DFT results

formula & case & theory & remark & result \\
\hline
Gd-doped monoclinic Hf$_{0.5}$Zr$_{0.5}$O$_{2}$ (P21/c) with Gd on 12.5% of cation sites and charge-compensating vacancies on 3.12% of O sites & stress-free, one quasi-random Hf14Zr14Gd4O62 cell & r2SCAN & - & average clamped static dielectric constant 18.9; smallest principal static relative permittivity, strain-clamped 16.2; intermediate principal value of the clamped static dielectric tensor 19.4; highest principal component of the static clamped-strain permittivity 21.0 \\
Hf$_{0.5}$Zr$_{0.5}$O$_{2}$ in the tetragonal P42/nmc structure with La replacing 6.25% of the cations, charge-balanced by vacancies on 1.56% of the O sites & stress-free, one quasi-random Hf15Zr15La2O63 cell & HSE06 & the same calculation in r2SCAN+rVV10 missed its lab check; the tetragonal cell is distorted, and is tetragonal only on average & average clamped static dielectric constant 45.2; smallest principal static relative permittivity, strain-clamped 21.4; intermediate principal value of the clamped static dielectric tensor 40.5; highest principal component of the static clamped-strain permittivity 73.7 \\
m-phase Hf$_{0.5}$Zr$_{0.5}$O$_{2}$ with P21/c symmetry & clamped to the polar phase's (111) plane at +2% biaxial strain, in its own lowest orientation, one quasi-random Hf16Zr16O64 cell & r2SCAN+rVV10 & not checked against measurements & average clamped static dielectric constant 19.8; static κ normal to the film at fixed strain, with the long axis about 55° and the 2-fold axis about 55° off the film normal and the normal in the obtuse angle 20.5; direction-averaged optical permittivity 4.88; smallest principal static relative permittivity, strain-clamped 16.7; intermediate principal value of the clamped static dielectric tensor 20.8; highest principal component of the static clamped-strain permittivity 21.8 \\
Ba-doped polar orthorhombic HfO$_{2}$ (Pca2₁) with Ba on 6.25% of cation sites and charge-compensating vacancies on 3.12% of O sites & (001) film at 0% biaxial strain, one quasi-random Hf30Ba2O62 cell & r2SCAN & not checked against measurements & average clamped static dielectric constant 22.5; out-of-plane static dielectric constant at fixed strain 24.1; direction-averaged optical permittivity 4.65; low-frequency dielectric constant along [100], the long axis, at constant strain 20.8; ε$_{22}$(0), electronic plus ionic, at fixed strain 22.6; low-frequency dielectric constant along [001], the polar axis, at constant strain 24.1 \\
(111) superlattice composed of the perovskites SrTiO$_{3}$ and SrHfO$_{3}$ & 1 and 1 cation planes in turn, stress-free, space group P21/c, pseudocubic axes a ≤ b ≤ c, single domain at 0 K and fixed strain & LDA & the same calculation in r2SCAN+rVV10 missed its lab check; omits the quantum motion that keeps real SrTiO3 non-polar & mean static relative permittivity 52.2; static dielectric constant perpendicular to the layers 47.8; static κ along the a axis 51.9; static permittivity ε$_{b}$ 52.3; total (ionic + electronic) dielectric constant in the c direction 52.3 \\
germanium-doped Hf$_{0.5}$Zr$_{0.5}$O$_{2}$, monoclinic P21/c polymorph, 25% cation-site doping & stress-free, one quasi-random Hf12Zr12Ge8O64 cell & r2SCAN+rVV10 & the monoclinic phase is strongly distorted & average clamped static dielectric constant 21.4; smallest principal static relative permittivity, strain-clamped 15.8; intermediate principal value of the clamped static dielectric tensor 21.5; highest principal component of the static clamped-strain permittivity 26.8 \\
lanthanum- and germanium-doped Pca2_1 ZrO$_{2}$ with the two dopants on 12.5% and 6.25% of the cation sites respectively and 3.12% of the O sites vacant for charge compensation & stress-free, one quasi-random Zr26La4Ge2O62 cell & PBEsol & the polar phase is strongly distorted; a more distorted form of the stress-free polar phase is lower & average clamped static dielectric constant 28.3; low-frequency dielectric constant along [100], the long axis, at constant strain 24.1; ε$_{22}$(0), electronic plus ionic, at fixed strain 29.4; low-frequency dielectric constant along [001], the polar axis, at constant strain 31.3 \\
polar orthorhombic (Pca21) ZrO2 with Al on 12.5% of the cation sites, Si on 6.25% of the cation sites and compensating vacancies on 3.12% of the O sites & stress-free, one quasi-random Zr26Al4Si2O62 cell & r2SCAN+rVV10 & the polar phase is strongly distorted; the cell is held, and may deform if free; linear only in small fields & average clamped static dielectric constant 29.2; low-frequency dielectric constant along [100], the long axis, at constant strain 20.9; ε$_{22}$(0), electronic plus ionic, at fixed strain 28.2; low-frequency dielectric constant along [001], the polar axis, at constant strain 38.3 \\
perovskite-type SrHfO$_{3}$ with 2 Sc on the Hf sublattice and 1 vacancy on the O sublattice per 8 formula units & lowest arrangement found, stress-free, space group Pm, pseudocubic axes a ≤ b ≤ c, single domain at 0 K and fixed strain & LDA & the same calculation in r2SCAN+rVV10 missed its lab check & mean static relative permittivity 25.1; static κ along the a axis 26.8; static permittivity ε$_{b}$ 24.3; total (ionic + electronic) dielectric constant in the c direction 24.3 \\
Sb-doped polar orthorhombic ZrO$_{2}$ (Pca2₁) with Sb on 12.5% of cation sites and charge-compensating vacancies on 3.12% of O sites & stress-free, one quasi-random Zr28Sb4O62 cell & r2SCAN+rVV10 & - & average clamped static dielectric constant 31.3; low-frequency dielectric constant along [100], the long axis, at constant strain 25.2; ε$_{22}$(0), electronic plus ionic, at fixed strain 31.1; low-frequency dielectric constant along [001], the polar axis, at constant strain 37.6 \\
polar orthorhombic (Pca21) Hf$_{0.5}$Zr$_{0.5}$O$_{2}$ with La on 6.25% of the cation sites and Ta on 6.25% of the cation sites & stress-free, one quasi-random Hf14Zr14La2Ta2O64 cell & PBEsol & - & average clamped static dielectric constant 26.2; low-frequency dielectric constant along [100], the long axis, at constant strain 22.8; ε$_{22}$(0), electronic plus ionic, at fixed strain 29.2; low-frequency dielectric constant along [001], the polar axis, at constant strain 26.6 \\
Mg-doped monoclinic HfO$_{2}$ (P21/c) with Mg on 6.25% of cation sites and charge-compensating vacancies on 3.12% of O sites & stress-free, one quasi-random Hf30Mg2O62 cell & r2SCAN & - & average clamped static dielectric constant 16.9; smallest principal static relative permittivity, strain-clamped 14.6; intermediate principal value of the clamped static dielectric tensor 17.5; highest principal component of the static clamped-strain permittivity 18.5 \\
rutile TiO2 with 2 Sc for Ti and 1 O vacancy in 8 formula units & lowest arrangement found, (001) film at -2% biaxial strain, space group Imm2, the ideal rutile cell's axes a ≤ b, single domain at 0 K and fixed strain & LDA & the same calculation in r2SCAN+rVV10 missed its lab check; undoped rutile TiO2 comes out much too soft & mean static relative permittivity 37.6; out-of-plane static dielectric constant 41.2; static κ along the a axis 35.8; static permittivity ε$_{b}$ 35.8; total (ionic + electronic) dielectric constant in the c direction 41.2 \\
Pb-doped polar orthorhombic ZrO$_{2}$ (Pca2₁) with Pb on 3.12% of cation sites and charge-compensating vacancies on 1.56% of O sites & stress-free, one quasi-random Zr31PbO63 cell & PBEsol & - & average clamped static dielectric constant 26.9; low-frequency dielectric constant along [100], the long axis, at constant strain 23.3; ε$_{22}$(0), electronic plus ionic, at fixed strain 28.5; low-frequency dielectric constant along [001], the polar axis, at constant strain 28.8 \\
perovskite-type SrHfO$_{3}$ with 1 Ca on the Hf sublattice and 1 vacancy on the O sublattice per 8 formula units & lowest arrangement found, stress-free, space group P1, pseudocubic axes a ≤ b ≤ c, single domain at 0 K and fixed strain & LDA & the same calculation in r2SCAN+rVV10 missed its lab check; the cell is polar, so this may be a frozen ferroelectric's response & mean static relative permittivity 30.1; static κ along the a axis 33.7; static permittivity ε$_{b}$ 30.8; total (ionic + electronic) dielectric constant in the c direction 25.9 \\
tetragonal (P42/nmc) HfO2 & clamped to the polar phase's (011) plane at +3% biaxial strain, in its own lowest orientation & PBEsol & the same calculation in r2SCAN+rVV10 missed its lab check; the tetragonal cell is distorted, and is tetragonal only on average & average clamped static dielectric constant 26.3; out-of-plane static dielectric constant (constant strain, c axis in plane) 33.1; smallest principal static relative permittivity, strain-clamped 19.6; intermediate principal value of the clamped static dielectric tensor 26.1; highest principal component of the static clamped-strain permittivity 33.1 \\
tetragonal (P42/nmc) Hf0.5Zr0.5O2 with Sc on 6.25% of the cation sites and compensating vacancies on 1.56% of the O sites & clamped to the polar phase's (001) plane at -1% biaxial strain, in its own lowest orientation, one quasi-random Hf15Zr15Sc2O63 cell & LDA & the same calculation in r2SCAN+rVV10 missed its lab check & average clamped static dielectric constant 42.2; out-of-plane static dielectric constant (constant strain, c axis in plane) 54.9; smallest principal static relative permittivity, strain-clamped 20.2; intermediate principal value of the clamped static dielectric tensor 48.3; highest principal component of the static clamped-strain permittivity 58.0 \\
calcium- and tantalum-doped TiO$_{2}$ anatase (1 Ca and 2 Ta in place of titanium in 8 formula units) & lowest arrangement found, stress-free, space group P1, the ideal anatase cell's axes a ≤ b, single domain at 0 K and fixed strain & PBEsol & the same calculation in r2SCAN+rVV10 missed its lab check; the cell is polar, so this may be a frozen ferroelectric's response & mean static relative permittivity 39.2; static κ along the a axis 39.8; static permittivity ε$_{b}$ 54.3; total (ionic + electronic) dielectric constant in the c direction 23.3 \\
monoclinic ZrO$_{2}$ of space group P21/c doped with La (3.12% of cation sites) and Al (3.12% of cation sites), compensated by vacancies on 1.56% of O sites & stress-free, one quasi-random Zr30LaAlO63 cell & PBEsol & - & average clamped static dielectric constant 21.2; smallest principal static relative permittivity, strain-clamped 17.8; intermediate principal value of the clamped static dielectric tensor 22.3; highest principal component of the static clamped-strain permittivity 23.4 \\
TiO$_{2}$ (rutile) & (100) film at +2% biaxial strain, space group Pnn2, the ideal rutile cell's axes, single domain at 0 K and fixed strain & PBEsol & the same calculation in r2SCAN+rVV10 missed its lab check; functionals disagree on how polar it is; the cell is polar, so this may be a frozen ferroelectric's response; undoped rutile TiO2 comes out much too soft & mean static relative permittivity 172; out-of-plane static dielectric constant 147; static κ along the a axis 147; static permittivity ε$_{b}$ 226; total (ionic + electronic) dielectric constant in the c direction 144 \\
Si-doped polar orthorhombic (Pca2_1) HfO$_{2}$ with Si on 6.25% of the cation sites and uncompensated vacancies on 3.12% of the O sites & stress-free, one quasi-random Hf30Si2O62 cell & r2SCAN+rVV10 & not checked against measurements & average clamped static dielectric constant 21.9; direction-averaged optical permittivity 5.00; low-frequency dielectric constant along [100], the long axis, at constant strain 18.9; ε$_{22}$(0), electronic plus ionic, at fixed strain 23.9; low-frequency dielectric constant along [001], the polar axis, at constant strain 22.9 \\
monoclinic ZrO$_{2}$ in P21/c symmetry with an Ce fraction of 12.5% on the cation sites, dopants occupying neighbouring cation planes in turn, the planes normal to c of the polar phase & stress-free, Zr28Ce4O64 cell & PBEsol & - & average clamped static dielectric constant 22.3; smallest principal static relative permittivity, strain-clamped 18.8; intermediate principal value of the clamped static dielectric tensor 23.1; highest principal component of the static clamped-strain permittivity 25.1 \\
ZrO$_{2}$ in the tetragonal P42/nmc structure with Sr replacing 3.12% of the cations, charge-balanced by vacancies on 1.56% of the O sites & clamped to the polar phase's (001) plane at 0% biaxial strain, in its own lowest orientation, one quasi-random Zr31SrO63 cell & r2SCAN & the same calculation in r2SCAN+rVV10 missed its lab check; the tetragonal cell is distorted, and is tetragonal only on average; functionals disagree widely & average clamped static dielectric constant 35.6; out-of-plane static dielectric constant (constant strain, c axis in plane) 45.7; smallest principal static relative permittivity, strain-clamped 19.7; intermediate principal value of the clamped static dielectric tensor 40.8; highest principal component of the static clamped-strain permittivity 46.3 \\
monoclinic (P21/c) ZrO2 with Se on 1.56% of the anion sites & stress-free, Zr32O63Se cell & HSE06 & - & average clamped static dielectric constant 20.4; smallest principal static relative permittivity, strain-clamped 16.9; intermediate principal value of the clamped static dielectric tensor 21.1; highest principal component of the static clamped-strain permittivity 23.1 \\
Ca-doped monoclinic Hf$_{0.5}$Zr$_{0.5}$O$_{2}$ (P21/c) with Ca on 9.38% of cation sites and charge-compensating vacancies on 4.69% of O sites & stress-free, one quasi-random Zr15Hf14Ca3O61 cell & r2SCAN+rVV10 & - & average clamped static dielectric constant 17.8; smallest principal static relative permittivity, strain-clamped 15.6; intermediate principal value of the clamped static dielectric tensor 18.3; highest principal component of the static clamped-strain permittivity 19.5 \\
Ca-doped polar orthorhombic HfO$_{2}$ (Pca2₁) with Ca on 3.12% of cation sites and charge-compensating vacancies on 1.56% of O sites & (001) film at +2% biaxial strain, one quasi-random Hf31CaO63 cell & r2SCAN & not checked against measurements & average clamped static dielectric constant 24.4; out-of-plane static dielectric constant at fixed strain 25.4; direction-averaged optical permittivity 4.63; low-frequency dielectric constant along [100], the long axis, at constant strain 20.4; ε$_{22}$(0), electronic plus ionic, at fixed strain 27.4; low-frequency dielectric constant along [001], the polar axis, at constant strain 25.4 \\
a (101) superlattice of rutile TiO2 and SiO2 & 1 and 3 cation planes in turn, stress-free, space group P21, the ideal rutile cell's axes, single domain at 0 K and fixed strain & PBEsol & the same calculation in r2SCAN+rVV10 missed its lab check; functionals disagree on how polar it is; the cell is polar, so this may be a frozen ferroelectric's response; undoped rutile TiO2 comes out much too soft & mean static relative permittivity 35.5; static dielectric constant perpendicular to the layers 16.7; static κ along the a axis 41.9; static permittivity ε$_{b}$ 46.6; total (ionic + electronic) dielectric constant in the c direction 17.9 \\
Lu-doped monoclinic ZrO$_{2}$ (P21/c) with Lu on 12.5% of cation sites and charge-compensating vacancies on 3.12% of O sites & stress-free, one quasi-random Zr28Lu4O62 cell & r2SCAN & - & average clamped static dielectric constant 19.1; smallest principal static relative permittivity, strain-clamped 16.3; intermediate principal value of the clamped static dielectric tensor 20.3; highest principal component of the static clamped-strain permittivity 20.8 \\
ZrO$_{2}$ in the tetragonal P42/nmc structure with V replacing 12.5% of the cations and N replacing 6.25% of the anions & stress-free, one quasi-random Zr28V4O60N4 cell & HSE06 & the same calculation in r2SCAN+rVV10 missed its lab check; the tetragonal cell is distorted, and is tetragonal only on average & average clamped static dielectric constant 34.7; smallest principal static relative permittivity, strain-clamped 20.2; intermediate principal value of the clamped static dielectric tensor 38.2; highest principal component of the static clamped-strain permittivity 45.7 \\
tetragonal (P42/nmc) ZrO$_{2}$ co-doped with Gd on 12.5% and Ce on 6.25% of the cation sites, with compensating vacancies on 3.12% of the O sites & stress-free, one quasi-random Zr26Gd4Ce2O62 cell & HSE06 & the same calculation in r2SCAN+rVV10 missed its lab check; the tetragonal cell is distorted, and is tetragonal only on average & average clamped static dielectric constant 29.2; smallest principal static relative permittivity, strain-clamped 24.7; intermediate principal value of the clamped static dielectric tensor 28.2; highest principal component of the static clamped-strain permittivity 34.7 \\
Ruddlesden-Popper form of Sr$_{5}$Ti$_{4}$O$_{13}$ & (001) film at -3% biaxial strain, space group Ccce, the ideal Ruddlesden-Popper cell's axes a ≤ b, single domain at 0 K and fixed strain & r2SCAN+rVV10 with PBEsol's Born charges and ε∞ & this method missed its lab check & mean static relative permittivity 79.9; out-of-plane static dielectric constant 103; static κ along the a axis 68.3; static permittivity ε$_{b}$ 68.3; total (ionic + electronic) dielectric constant in the c direction 103 \\
La-doped monoclinic Hf$_{0.5}$Zr$_{0.5}$O$_{2}$ (P21/c) with La on 18.8% of cation sites and charge-compensating vacancies on 4.69% of O sites & stress-free, one quasi-random Hf13Zr13La6O61 cell & r2SCAN+rVV10 & - & average clamped static dielectric constant 20.6; smallest principal static relative permittivity, strain-clamped 17.7; intermediate principal value of the clamped static dielectric tensor 20.6; highest principal component of the static clamped-strain permittivity 23.6 \\